Calculated properties

added La atom in a-Al2O3, charge state +1, EF at midgap, averaged over the lowest-energy site of each cell by HSE06 on r2SCAN geometries (remark: not checked against measurements; a learned potential made the glass; charge or spin leaves the guest in some cells) -> formation energy with μ_La set to the energy of an isolated La atom -5.10 eV
added Rb atom in a-Si3N4, charge state +1, EF at midgap, averaged over the lowest-energy site of each cell by HSE06 on r2SCAN geometries (remark: not checked against measurements; a learned potential made the glass; the guest binds to a flaw of the glass in some cells; the glass settled further in some cells) -> formation energy with μ_Rb set to the energy of an isolated Rb atom -0.74 eV
extra Cu atom in borosilicate glass with four B to 15 Si, charge state +2, EF at midgap, averaged over the lowest-energy site of each cell by PBEsol on r2SCAN geometries (remark: not checked against measurements; the glass is a bond-switching model) -> heat of solution relative to bulk Cu 5.46 eV, formation energy with μ_Cu set to the energy of an isolated Cu atom 1.39 eV
an extra Rh atom in amorphous Ti38B25N37, relaxed from the largest voids, mean over sites by RPBE on r2SCAN geometries (remark: not checked against measurements; a learned potential made the glass) -> heat of solution relative to bulk Rh 0.24 eV